First-principles data

## B_Si defect near the polar-face SiO₂/4H-SiC interface, interface 1 (SiO₂ on the silicon face, (0001), of 4H-SiC), 3.7 Å into the 4H-SiC
r²SCAN results
remark: one site in one model; the same calculation in HSE06 missed its lab check
transition level above valence band of 4H-SiC (0/-1): 0.09 eV